First-principles data

TlNaTeBr₄Cl₂ (space group C2, monoclinic), in the KNaTeBr₄Cl₂ lattice by hybrid DFT (HSE06) (remark: without LO-TO splitting) -> highest optical phonon frequency at Γ 250 cm⁻¹
Mg₂YSi₂ (magnesium yttrium silicide) (space group P4/mmm, tetragonal), -1.6% isotropic strain within the (001) plane by HSEsol -> lowest Γ-point phonon frequency excluding acoustic modes (imaginary reported as negative) 161.5 cm⁻¹